First-principles data

isolated slab with 2 metal-atom layers built from bulk ferroelectric Pca21 HfO₂ in the (100) orientation, c as the polar axis, 2 O removed from each side per 25 Å² cell, 2 F added for every O removed / PBEsol on r²SCAN+rVV10 geometries (remark: not checked against measurements; rough, as the bare film leaves this phase) / oxygen-to-fluorine substitution energy of the bare film per O replaced by 2 F (reactant HF, byproduct H₂O, negative if favorable) -1.911 eV
RuSi (ruthenium monosilicide) (space group Pm3̄m, no. 221), Ge-for-Si substitution / RPBE + defect scattering theory (remark: not checked against measurements) / dilute-limit defect resistivity per at.% 0.167 μΩ cm per at.%
amorphous InGaZnO4 (cooled at 270 K/ps), O atom (bonded to 1 In and 2 Ga; to 2 In and 2 Ga without the defect; 3.28 Å from the defect) at interstitial H (charge -1; as a hydroxyl; nearest metals Zn at 2.4 Å, Ga at 2.4 Å, Ga at 2.5 Å, In at 2.7 Å and Zn at 2.7 Å) / HSE06 on r²SCAN geometries (remark: such values missed their lab check; a learned potential made the glass; the structure isn't a minimum in HSE06; it may ionize in a larger cell; metals trap two of the electrons, and in HSE06 such forms are almost never as stable as charge +1) / NQCC C_Q for ¹⁷O 3.62 MHz
C (carbon) (space group P6₃/mmc, no. 194), graphite-type structure, uniaxial tension along [101̄0], all other stress components relaxed / r²SCAN+rVV10 / dilatation at 1% applied strain in tension 0.8 % / dilatation at 2.5% applied strain in tension 2.4 % / dilatation at 5% applied strain in tension 4.7 % / dilatation at 7.5% applied strain in tension 7.3 % / dilatation at 10% applied strain in tension 9.7 % / dilatation at 12.5% applied strain in tension 12.2 %
beta-trisilicon tetranitride (space group P6₃/m, no. 176), complex of a B-for-Si substitution and a B-for-Si substitution, charge -1, spin 1/2, about Cs symmetry, nucleus: Si with 4 N at 1.73 to 1.76 Å, 3.28 Å from the atom with the most spin, mean of 4 alike / PBEsol on HSE06 geometries / net spin within the atom's Voronoi cell 0.001 electrons
vapor-phase abstraction reaction between CuCl and CH₃ that yields a free Cu atom and CH₃Cl / ωB97X-D3(BJ) / reaction entropy change ΔS at 298 K and a pressure of 1 bar -32.6 J/(mol K) / zero-point energy correction to the reaction enthalpy 19.6 kJ/mol
wurtzite AlN co-doped with Mg (16.7% of cation sites) and Hf (16.7% of cation sites), (0001) film, in-plane biaxial strain -2%, a single quasi-random Al₃₂Mg₈Hf₈N₄₈ configuration / r²SCAN+rVV10 / N effective coordination number 3.8 / d_mean(N), bond length 1.924 Å
e + ReO₃(NH₂) → NH₂ + ReO₃+ + 2e (dissociative ionization, gas phase) / CCSD(T)//ωB97X-D3(BJ) (remark: not checked against measurements; some of this molecule's thresholds have a large triples correction) / 0 K thermochemical threshold energy 14.34 eV
gaseous Zn(OiPr)2⁻, doublet, anion of: diisopropoxozinc / ωB97X-D3(BJ) / zero point energy (ZPE) 5.286 eV
rutile GeO2 (space group P42/mnm), Ga on Ge's site / DD-RSH-CAM (remark: a lower state may be missing; a further charge may be stable; this method missed its lab check) / max. stable charge state q 1 e / lowest value of q among the stable charge states -1 e
an isolated pair of neutral Br and Ag atoms, lowest electronic state found, classical scattering by the repulsive part of the potential, Ag striking Br at rest, by laboratory energy / scalar-relativistic r²SCAN (remark: not checked against measurements) / nuclear stopping cross section at 235 eV 524 eV Å² / nuclear stopping cross section at 705 eV 1030 eV Å² / nuclear stopping cross section at 2350 eV 1930 eV Å² / nuclear stopping cross section at 7050 eV 3020 eV Å²
the gas-phase dissociative electron attachment e⁻ + RhI → Rh + I⁻ / CCSD(T)//ωB97X-D3(BJ) (remark: not checked against measurements; a ground state's spin is unsure; an atom's spin-orbit lowering may be too small) / 0 K thermochemical threshold energy -0.36 eV
amorphous Al2O3 on amorphous In3GaZn2O8, O atom (bonded to 3 Al at 1.79 to 1.82 Å; 5.3 Å into the amorphous Al2O3 from the interface) in a stack / HSE06 ΔSCF (remark: atoms' shifts narrowly missed their lab check; one small model of the interface; includes this model's interface dipole) / core-level shift (CLS) of O 1s from its mean binding energy at interior sites of the amorphous In₃GaZn₂O₈ 0.95 eV
reaction Zr(MeCp)* → Zr(cyclo[C(CH2)CHCHCHCH])* + H* on Si-terminated ZrSi2(021) (axes c < a < b) / rev-vdW-DF2 (remark: this method missed its lab check; the barrier may be too low, as DFT didn't follow the whole path) / transition-state energy relative to the adsorbed reactant 1.21 eV
AlMe2Cl adsorbed on 4H-SiC(0001), with one H on each top Si atom, coverage 1.02 per nm², intact / HSE06-D3//r²SCAN+rVV10 (remark: not checked against measurements) / adsorption energy relative to half a free dimethylaluminium chloride molecule, [AlMe2Cl]2 0.16 eV
otherwise clean 2×1 surface of fully strained Si₀.₅Ge₀.₅(001) on Si, in-plane strain −2.0%, reaction GeH2* → GeH* + H* (decomposition of an adsorbed fragment; the group's H moves to a surface Ge atom that is bonded to its site) bridging neighbouring atoms of two dimers in one row (Si and Si), 2.36 nm² surface cell / rev-vdW-DF2//r²SCAN+rVV10 (remark: r2SCAN+rVV10 missed its lab check on barriers; a state with two lone dangling bonds may have a lower, spin-polarized form; one random arrangement of the alloy; other bonds change too) / reverse reaction barrier 1.02 eV